Within r2SCAN, the hafnium-fluorine pair (Hf_Zr–F_i) in monoclinic ZrO2 (net charge -1 e) is found to have a QTAIM charge of a single O atom 3.2 Å away from the defect centre of -1.36 e, a QTAIM charge of a single O atom 3.3 Å away from the defect centre of -1.28 e, a net Bader charge of one oxygen atom located 3.5 Å from the center of the defect, for the lower-valued of 2 kinds of site there of -1.36 e, a net Bader charge of one oxygen atom located 3.5 Å from the center of the defect, for the higher-valued of 2 kinds of site there of -1.27 e, a QTAIM charge of a single O atom 3.9 Å away from the defect centre of -1.36 e and a QTAIM charge of a single Zr atom 4.0 Å away from the defect centre of 2.67 e.
An O atom (bonded to C; accepting an H bond from O) of intact adsorbed CO2 on OH-terminated m-HfO2(001) (7.6 bridging OH nm⁻²) (adsorbed at an areal density of 0.95/nm²) was studied in r²SCAN on r²SCAN+rVV10 geometries (remark: a bond of the surface opens), where its Bader atomic charge q(O) in the electronic ground state equals -1.22 e, its O Bader charge (core-hole state, incl. hole charge) equals -0.68 e and its increase in the adsorbate's Bader electron population with the core hole (an overestimate of the charge transfer) equals 0.36.